Calculated properties

With one-shot HSE06 on r2SCAN+rVV10 orbitals and geometries, we obtain for a freestanding (110)-oriented tetragonal Hf₀.₅Zr₀.₅O₂ (P42/nmc) thin film with a thickness of 8 cation layers (indices in the a, b, c = 3.6, 3.6, 5.2 Å setting, Hf/Zr alternating plane by plane, after adsorption of 2 H₂O per side per 26 Å² cell) (remark: not checked against measurements; it may have no barrier to the lower form; sensitive to the arrangement of H; only metastable; the k-mesh can miss a band edge) a mean IE of the two faces of 6.70 eV, an electron affinity referenced to the mean vacuum level of the two surfaces of 0.61 eV and a calculated VBM–CBM gap (counting any surface states) of 6.09 eV.
With one-shot HSE06 on r2SCAN+rVV10 orbitals and geometries, we obtain for a Pbcn ZrO₂ (010) slab in vacuum (4 cation layers) (pristine surface, indexed using lattice parameters 5.0, 5.6 and 5.2 Å) (remark: not checked against measurements; the Pbcn crystal isn't quite a minimum; it may have no barrier to the lower form; only metastable; the k-mesh can miss a band edge) a mean IE of the two faces of 5.38 eV, an electron affinity referenced to the mean vacuum level of the two surfaces of 1.21 eV and a calculated VBM–CBM gap (counting any surface states) of 4.17 eV.
Calculations on an m-HfO₂ (011) slab in vacuum (P21/c, 8 cation layers) (H₂O coverage of 5 per 37 Å² on each side) with r2SCAN+rVV10 (remark: not checked against measurements; some molecules are loosely bound and turn easily; sensitive to the arrangement of H; the k-mesh can miss a band edge) yield a mean IE of the two faces of 5.48 eV, an electron affinity referenced to the mean vacuum level of the two surfaces of 0.80 eV and a calculated VBM–CBM gap (counting any surface states) of 4.68 eV.